Computed values

N2H4* → NH2NH* + H* on Mo(321) precovered with 3.0 (CH3)3CN/nm² (1.67 nm² cell) was studied in rev-vdW-DF2 (remark: this method missed its lab check on clean surfaces' barriers; the layer has a lower arrangement that the search missed; the search may have missed a lower arrangement of the layer; any barrier to entering the layer is left out), where its TS energy vs. gas-phase reactant equals -1.04 eV.
Within optB88-vdW//rev-vdW-DF2, the elementary step HCOOH(ad) → HCOO(ad) + H(ad) on acac-modified Ir(211) (ligand density 1.6 nm⁻²) (1.82 nm² cell, acac: acetylacetonate) (remark: the same calculation in rev-vdW-DF2 missed its lab check on clean surfaces' barriers; the layer has a lower arrangement that the search missed; counts from the reactant's rearranged layer; the top may be too high, as its layer is in a higher form than the reactant's; the search may have missed a lower arrangement of the layer; any barrier to entering the layer is left out) is found to have a TS energy vs. gas-phase reactant of -0.74 eV.